Calculated properties

tetragonal Pd4Se(100) on cubic CdTe(110); r2SCAN+rVV10 with HSE06 band edges (remark: this method failed a lab check: a barrier's change between two metals on one substrate); electron barrier 0.27 eV; hole barrier 1.02 eV
Si(100) covered by Nb5Te4; r2SCAN with HSE06 band edges (remark: this method failed its lab check); electron barrier 0.43 eV; hole barrier 0.69 eV